Formula	Space group	Case	Functional	Remark	Isotropic hyperfine coupling constant a_iso for ¹¹⁵In [MHz]	Axial hyperfine parameter b for indium-115 (with A∥ = a + 2b) [MHz]
bixbyite indium oxide	Ia3̄	Mn_In, charge +1, spin 3/2, on the In site with 6 O at a mean 2.18 Å, about S6 symmetry, nucleus: In with 6 O at 2.11 to 2.22 Å, 3.82 Å from the atom with the most spin, mean of 6 alike	DD-PBE0 on HSE06 geometries	the isotropic part lacks core polarization	11.8	0.46
InGaZnO4	P2/m	vacancy of Ga, Ga and Zn ordered in rows, charge 0, spin 1/2, about C1 symmetry, nucleus: In with 6 O at 2.12 to 2.34 Å, 2.34 Å from the atom with the most spin	PBEsol on HSE06 geometries	the state is in doubt; the isotropic part lacks core polarization	-15.3	9.74
monoclinic hafnium oxide	-	In_Hf, charge +1, spin 1, about C1 symmetry, nucleus: In with 7 O at 2.08 to 2.50 Å, part of the defect, 2.21 Å from the atom with the most spin	PBEsol on HSE06 geometries	a lower, rearranged state exists; the isotropic part lacks core polarization	-76.6	1.54
indium phosphide (InP)	-	V_In, charge -2, spin 1/2, about C3v symmetry, nucleus: In with 4 P at 2.53 to 2.60 Å, 6.37 Å from the atom with the most spin, mean of 3 alike	PBEsol on HSE06 geometries	the isotropic part lacks core polarization	26.5	4.32
diamond cubic Si	Fd-3m	In on Si's site next to a vacancy of Si, charge 0, spin 1/2, about C2h symmetry, nucleus: In with 6 Si at 2.85 to 2.87 Å, part of the defect, 2.85 Å from the atom with the most spin	PBEsol on HSE06 geometries	sensitive to the k-mesh; the isotropic part lacks core polarization	-149	-0.54